First-principles data

Formula  Method  Remark  Electron barrier height [eV]  Hole barrier height [eV]
Au(111) contact on AgCuS(001)  r²SCAN+rVV10 with HSE06 band edges  this method failed a lab check: a barrier's change between two metals on one substrate  0.783  0.346